DFT results

| compound | case | theory | remark | initial-state chemical shift of the In 1s binding energy from its mean in the defect-free film [eV] | initial-state contribution to the In 1s binding energy shift, referenced to the same atom with no defect present [eV] |
|---|---|---|---|---|---|
| amorphous phase of In-Ga-Zn-O with 4:2:3 cation stoichiometry | In atom (bonded to 6 O; 3.86 Å from the defect) at an O vacancy holding one H (charge +1; as H on metal; the missing O was bonded to 1 In, 1 Ga and 1 Zn; nearest metals Ga at 1.9 Å, Zn at 2.3 Å, In at 2.6 Å, Zn at 3.0 Å and In at 3.5 Å) | DFT-r2SCAN | not checked against measurements; a learned potential made the glass; without the cell's charged background, about 0.2 eV higher per unit of positive charge; with the core hole its sign may differ | -0.15 | 0.08 |
| low-density a-InGaZnO<sub>4</sub> model with ρ = 5.53 g·cm⁻³ | In atom (bonded to 5 O and 1 H; to 5 O without the defect; 2.04 Å from the defect) at interstitial H (charge -1; as H on metal; nearest metals In at 1.8 Å, In at 2.0 Å, In at 3.3 Å, Zn at 3.4 Å and Ga at 3.4 Å) | DFT-r2SCAN | not checked against measurements; a learned potential made the glass; usually not the lowest form at this charge; without the cell's charged background, about 0.2 eV higher per unit of positive charge; with the core hole its sign may differ | 0.16 | -0.07 |
| amorphous In-Zn mixed oxide with a molar In-to-Zn ratio of 5:1 | In atom (bonded to 5 O; 3.67 Å from the defect) at interstitial H (charge -1; as H on metal; nearest metals In at 1.9 Å, In at 2.0 Å, In at 2.2 Å, In at 3.2 Å and Zn at 3.3 Å) | DFT-r2SCAN | not checked against measurements; a learned potential made the glass; usually not the lowest form at this charge; without the cell's charged background, about 0.2 eV higher per unit of positive charge; with the core hole its sign may differ | -0.04 | -0.41 |
| amorphous phase of In-Ga-Zn-O with 1:1:4 cation stoichiometry | In atom (neighbours O at 2.01, 2.08, 2.10 and 2.24 Å; nearest metal Zn at 3.12 Å; 2.66 Å from the defect) at an O vacancy (charge +2; the missing O was bonded to 1 In, 1 Ga and 2 Zn; nearest metals Ga at 2.0 Å, Zn at 2.1 Å, Zn at 2.6 Å, In at 2.7 Å and Zn at 3.2 Å) | DFT-r2SCAN | not checked against measurements; a learned potential made the glass; includes a lasting rearrangement of the glass; without the cell's charged background, about 0.2 eV higher per unit of positive charge; with the core hole its sign may differ | 0.45 | 0.69 |
| amorphous phase of In-Ga-Zn-O with 10:1:1 cation stoichiometry | In atom (bonded to 6 O; to 5 O without the defect; 2.51 Å from the defect) at interstitial H (charge +1; as a hydroxyl; nearest metals In at 2.5 Å, In at 2.6 Å, In at 2.8 Å, In at 2.9 Å and In at 2.9 Å) | DFT-r2SCAN | not checked against measurements; a learned potential made the glass; the structure isn't a minimum in HSE06; includes a lasting rearrangement of the glass; without the cell's charged background, about 0.2 eV higher per unit of positive charge; with the core hole its sign may differ | 0.13 | 0.15 |
| amorphous phase of In-Ga-Zn-O with 2:1:2 cation stoichiometry | In atom (neighbours O at 2.01, 2.06, 2.16 and 2.22 Å; nearest metal Zn at 3.02 Å; 2.54 Å from the defect) at an O vacancy (charge +2; the missing O was bonded to 3 In; nearest metals In at 2.5 Å, In at 2.5 Å, In at 2.5 Å, In at 3.3 Å and Zn at 3.4 Å) | DFT-r2SCAN | not checked against measurements; a learned potential made the glass; includes a lasting rearrangement of the glass; without the cell's charged background, about 0.2 eV higher per unit of positive charge; with the core hole its sign may differ | 0.93 | 0.87 |
| amorphous In-Ga-Zn oxide (In:Ga:Zn = 3:1:1) | In atom (neighbours O at 2.06, 2.08, 2.14, 2.18 and 2.28 Å; nearest metal In at 3.22 Å; 2.65 Å from the defect) at interstitial H (charge +1; as a hydroxyl; nearest metals Ga at 2.5 Å, Zn at 2.6 Å, In at 2.7 Å, In at 2.9 Å and In at 3.1 Å) | DFT-r2SCAN | not checked against measurements; a learned potential made the glass; without the cell's charged background, about 0.2 eV higher per unit of positive charge; with the core hole its sign may differ | 0.47 | 0.35 |
| amorphous phase of In-Ga-Zn-O with 2:1:1 cation stoichiometry | In atom (bonded to 5 O and 1 H; to 6 O without the defect; 1.89 Å from the defect) at an O vacancy holding two H (charge 0; as two H on metals; the missing O was bonded to 1 In, 1 Ga and 1 Zn; nearest metals Zn at 1.5 Å, Ga at 2.0 Å, In at 2.2 Å, Ga at 2.8 Å and Zn at 3.7 Å) | DFT-r2SCAN | not checked against measurements; a learned potential made the glass; with the core hole its sign may differ | -0.30 | 0.38 |
| amorphous phase of In-Ga-Zn-O with 5:1:3 cation stoichiometry | In atom (bonded to 6 O; 3.48 Å from the defect) at an O vacancy holding one H (charge -1; as H on metal; the missing O was bonded to 1 Ga and 2 Zn; nearest metals In at 1.6 Å, In at 1.8 Å, Zn at 1.9 Å, Zn at 3.5 Å and In at 3.6 Å) | DFT-r2SCAN | not checked against measurements; a learned potential made the glass; it may ionize in a larger cell; metals trap two of the electrons, and in HSE06 such forms are almost never as stable as charge +1; without the cell's charged background, about 0.2 eV higher per unit of positive charge; with the core hole its sign may differ | -0.14 | -0.06 |
| amorphous In2O3 | In atom (bonded to 6 O; 2.89 Å from the defect) at interstitial H (charge -1; as H on metal; nearest metals In at 1.8 Å, In at 1.9 Å, In at 2.8 Å, In at 2.9 Å and In at 3.5 Å) | DFT-r2SCAN | not checked against measurements; a learned potential made the glass; usually not the lowest form at this charge; without the cell's charged background, about 0.2 eV higher per unit of positive charge; with the core hole its sign may differ | 0.00 | 0.04 |
| amorphous In-Zn oxide (In:Zn = 1:1) | In atom (with a share of the trapped electrons; neighbours O at 2.13, 2.15 and 2.25 Å; nearest metal Zn at 2.82 Å; 5.15 Å from the defect) at an O vacancy holding one H (charge -1; as H on metal; the missing O was bonded to 2 In and 1 Zn; nearest metals In at 1.9 Å, Zn at 2.1 Å, In at 2.2 Å, In at 3.2 Å and Zn at 3.6 Å) | DFT-r2SCAN | not checked against measurements; a learned potential made the glass; the structure isn't a minimum in HSE06; it may ionize in a larger cell; metals trap two of the electrons, and in HSE06 such forms are almost never as stable as charge +1; without the cell's charged background, about 0.2 eV higher per unit of positive charge; with the core hole its sign may differ | 0.12 | 0.09 |
| amorphous In-Ga mixed oxide with a molar In-to-Ga ratio of 3:1 | In atom (neighbours O at 2.12, 2.13, 2.22, 2.27 and 2.44 Å; H at 1.88 Å; nearest metal In at 3.14 Å; 1.88 Å from the defect) at an O vacancy holding one H (charge +1; as H on metal; the missing O was bonded to 4 In; nearest metals In at 2.0 Å, In at 2.4 Å, In at 2.5 Å, In at 2.6 Å and In at 3.2 Å) | DFT-r2SCAN | not checked against measurements; a learned potential made the glass; without the cell's charged background, about 0.2 eV higher per unit of positive charge; with the core hole its sign may differ | 0.36 | 0.09 |
| amorphous In-Zn mixed oxide with a molar In-to-Zn ratio of 1:2 | In atom (bonded to 5 O and 1 H; to 6 O without the defect; 1.97 Å from the defect) at an O vacancy holding one H (charge -1; as H on metal; the missing O was bonded to 2 In and 2 Zn; nearest metals Zn at 1.9 Å, Zn at 2.0 Å, In at 2.2 Å, In at 2.4 Å and Zn at 3.3 Å) | DFT-r2SCAN | not checked against measurements; a learned potential made the glass; it may ionize in a larger cell; metals trap two of the electrons, and in HSE06 such forms are almost never as stable as charge +1; without the cell's charged background, about 0.2 eV higher per unit of positive charge; with the core hole its sign may differ | 0.25 | 0.38 |
| amorphous phase of In-Ga-Zn-O with 2:2:1 cation stoichiometry | In atom (bonded to 6 O; 3.23 Å from the defect) at interstitial H (charge -1; as H on metal; nearest metals Zn at 1.8 Å, In at 1.8 Å, Ga at 2.5 Å, Ga at 3.1 Å and In at 3.2 Å) | DFT-r2SCAN | not checked against measurements; a learned potential made the glass; usually not the lowest form at this charge; without the cell's charged background, about 0.2 eV higher per unit of positive charge; with the core hole its sign may differ | 0.05 | -0.09 |
| amorphous In-Ga mixed oxide with a molar In-to-Ga ratio of 1:1 | In atom (bonded to 5 O; 2.07 Å from the defect) at an O vacancy (charge +2; the missing O was bonded to 2 In and 1 Ga; nearest metals In at 2.1 Å, In at 2.4 Å, Ga at 2.6 Å, Ga at 3.6 Å and In at 3.7 Å) | DFT-r2SCAN | not checked against measurements; a learned potential made the glass; includes a lasting rearrangement of the glass; without the cell's charged background, about 0.2 eV higher per unit of positive charge; with the core hole its sign may differ | 0.30 | 0.30 |
| amorphous In-Zn mixed oxide with a molar In-to-Zn ratio of 1:5 | In atom (bonded to 4 O and 1 H; to 5 O without the defect; 1.94 Å from the defect) at an O vacancy holding two H (charge 0; as two H on metals; the missing O was bonded to 1 In and 3 Zn; nearest metals Zn at 2.0 Å, Zn at 2.1 Å, In at 2.4 Å, Zn at 2.6 Å and Zn at 2.6 Å) | DFT-r2SCAN | not checked against measurements; a learned potential made the glass; with the core hole its sign may differ | 0.28 | 0.15 |
| amorphous In-Ga-Zn oxide (In:Ga:Zn = 1:3:2) | In atom (with a share of the trapped electrons; neighbours O at 2.20, 2.27 and 2.35 Å; nearest metal Zn at 2.88 Å; 3.05 Å from the defect) at interstitial H (charge -1; as a hydroxyl; nearest metals Ga at 2.4 Å, Zn at 2.5 Å, In at 3.1 Å, Ga at 3.4 Å and Zn at 3.7 Å) | DFT-r2SCAN | not checked against measurements; a learned potential made the glass; it may ionize in a larger cell; metals trap two of the electrons, and in HSE06 such forms are almost never as stable as charge +1; without the cell's charged background, about 0.2 eV higher per unit of positive charge; with the core hole its sign may differ | -0.01 | 0.14 |
| amorphous phase of In-Ga-Zn-O with 3:1:2 cation stoichiometry | In atom (bonded to 6 O; 3.95 Å from the defect) at interstitial H (charge -1; as a hydroxyl; nearest metals Ga at 2.3 Å, In at 2.7 Å, In at 2.7 Å, Zn at 3.1 Å and In at 3.2 Å) | DFT-r2SCAN | not checked against measurements; a learned potential made the glass; metals trap two of the electrons, and in HSE06 such forms are almost never as stable as charge +1; includes a lasting rearrangement of the glass; without the cell's charged background, about 0.2 eV higher per unit of positive charge; with the core hole its sign may differ | -0.07 | -0.04 |
| amorphous phase of In-Ga-Zn-O with 1:1:2 cation stoichiometry | In atom (bonded to 6 O; 3.92 Å from the defect) at an O vacancy holding one H (charge -1; as H on metal; the missing O was bonded to 3 In and 1 Zn; nearest metals Zn at 1.9 Å, In at 2.2 Å, In at 2.6 Å, In at 3.1 Å and Zn at 3.7 Å) | DFT-r2SCAN | not checked against measurements; a learned potential made the glass; metals trap two of the electrons, and in HSE06 such forms are almost never as stable as charge +1; includes a lasting rearrangement of the glass; without the cell's charged background, about 0.2 eV higher per unit of positive charge; with the core hole its sign may differ | -0.14 | 0.14 |
| amorphous phase of In-Ga-Zn-O with 4:1:1 cation stoichiometry | In atom (bonded to 5 O; 3.19 Å from the defect) at interstitial H (charge -1; as H on metal; nearest metals In at 1.8 Å, In at 2.0 Å, In at 2.4 Å, In at 3.2 Å and In at 3.6 Å) | DFT-r2SCAN | not checked against measurements; a learned potential made the glass; the structure isn't a minimum in HSE06; usually not the lowest form at this charge; includes a lasting rearrangement of the glass; without the cell's charged background, about 0.2 eV higher per unit of positive charge; with the core hole its sign may differ | 0.37 | -0.16 |
| amorphous phase of In-Ga-Zn-O with 1:2:1 cation stoichiometry | In atom (bonded to 5 O; to 6 O without the defect; 2.52 Å from the defect) at an O vacancy (charge +2; the missing O was bonded to 1 In, 2 Ga and 1 Zn; nearest metals Ga at 2.4 Å, Zn at 2.5 Å, In at 2.5 Å, Ga at 2.8 Å and Ga at 3.6 Å) | DFT-r2SCAN | not checked against measurements; a learned potential made the glass; without the cell's charged background, about 0.2 eV higher per unit of positive charge; with the core hole its sign may differ | 0.19 | 0.37 |